Computed values

* germanium-doped InAs (F-43m) with a dopant concentration of 5.6×10²⁰ atoms/cm³ (3.12% of the indium replaced), non-SOC calculation, ordered array of charge-neutral dopants, undoped r2SCAN+rVV10 cell parameters: HSE06 on r2SCAN geometries (remark: this method missed its lab check) calculated doping-induced band gap change between the host-like band edges -0.158 eV
* W at the S position paired with a vacancy of S across the layer in a free-standing 2H-WS2 monolayer: r2SCAN+rVV10 (remark: not checked against measurements) neutral defect formation energy referenced to bcc W and α-S 9.79 eV, neutral-state formation energy at the W-rich chemical potential limit 7.24 eV, neutral-state formation energy at the S-rich chemical potential limit 12.33 eV
* the gas-phase reaction cyclo[C(CHCH2)CHCHCHCHCH] → cyclo[C(CCH2)CHCHCHCHCH] + H: a collision-limit estimate on CCSD(T)//PBE0-D3(BJ) with Lindemann falloff (remark: not checked against measurements) decadic logarithm of the maximum rate coefficient in s⁻¹ at 300 °C in 100 Pa of N2 -22.4
* hydroxylated α-cristobalite SiO2(101) (single silanols, 4.9 OH/nm²), band of the O-H stretch of weakly hydrogen-bonded OH bonded to Si (the lower in wavenumber of 2 such; one mode per cell) at the reacting site after the step Hf-O-H* + HfCl4 → Hf-O-HfCl3* + HCl (earlier: HfCl4 binds at O-H and loses Cl as HCl, then H2O replaces the grafted group's Cl with OH, releasing HCl (three times)), 1.6 nm² supercell: rev-vdW-DF2 (remark: the product may have lower forms) mean bond distance of the stretching bonds 0.982 Å
* Mo (space group Im-3m), free-standing [100] NW (diameter 1.69 nm), 45 atoms per unit cell, T = 300 K, transport along the wire axis: RPBE on rescaled r2SCAN geometries (remark: not checked against measurements) ballistic quantum conductance at ΔE_F = -0.2 eV 26.5 G₀, ballistic quantum conductance at ΔE_F = -0.1 eV 31.1 G₀, ballistic quantum conductance at ΔE_F = +0.1 eV 31.0 G₀, ballistic quantum conductance at ΔE_F = +0.2 eV 31.1 G₀
* unsupported (101) slab of rutile TiO2 (space group P42/mnm) containing 6 cation layers, (2×1) surface cell of 50 Å², 3 H2O adsorbed per side: LDA on r2SCAN+rVV10 geometries (remark: not checked against measurements; sensitive to the arrangement of H) magnitude of the vacuum-level step across the film 0.07 eV
* structurally rearranged NH2- and NH-functionalized amorphous Si3N4 that has adsorbed 0.9 HF molecules per square nanometer, removal of one surface atom as NH3(g), surface unit cell of 1.16 nm²: RPBE//r2SCAN+rVV10 (remark: not checked against measurements; a rebuilt layer, which a real surface needn't reach; an upper bound; one patch of a glass that a learned potential made) E_removal (easiest site found, any ligands from the surface) 2.50 eV
* the gas-phase addition OsO4 + HCl → OsO3(OH)Cl: ωB97X-D3(BJ) Hirshfeld charge on Os in the product 0.91 e